We ran PBEsol+D3(BJ) on a (11-20) slab of trigonal InAlPSb (P3m1) (8.5 Å film) and found that its EA is 3.72 eV.
When a (001) slab of monoclinic SrV<sub>2</sub>O<sub>6</sub> (C2/c) (11.2 Å film) is calculated with PBEsol, the EA is 3.95 eV.
When a (010) slab of monoclinic BaS<sub>2</sub> (C2/c) (4.7 Å film) is calculated with HSE06@PBE, the EA is 2.79 eV.
When a (11-20) slab of rhombohedral MgHgS<sub>2</sub> (R-3m) (5.9 Å film) is calculated with r²SCAN, the EA is 3.59 eV.
We ran TASK on the (100) surface of LaBS3 (P21/m) (15.1 Å film) and found that its EA is 3.27 eV.
When the (100) surface of BeHg3S4 (I-42m) (5.6 Å film) is calculated with r²SCAN, the EA is 4.98 eV.
When the (110) surface of InAlS2 (C2/m) (15.2 Å film) is calculated with HSE06, the EA is 4.39 eV.
We ran HSE06 on a (100) slab of tetragonal ScTiTaO<sub>6</sub> (P4<sub>2</sub>nm) (9.4 Å film) and found that its EA is 4.38 eV.
When an isolated sheet of monoclinic CoTeI (C2/m) (1 layer) is calculated with HSE06, the EA is 3.92 eV.
When the (11-20) surface of KBiSeTe (R3m) (10.9 Å film) is calculated with GAM, the EA is 3.22 eV.
We ran HISS on a sheet of HPbOI (C2/m) (3 layers) and found that its EA is 3.35 eV.
We ran HSE06+D3(BJ) on an isolated sheet of triclinic ZnBi<sub>2</sub>F<sub>12</sub> (P-1) (2 layers) and found that its EA is 7.76 eV.